Calculated properties

With HSE06 hybrid DFT, we obtain for the (11-20) surface plane of Sc4PtCu2Al in R-3m (4.6 Å thin film) (remark: doubtful: it includes the strain energy of another functional's geometry) a surface energy of 1.35 J/m2.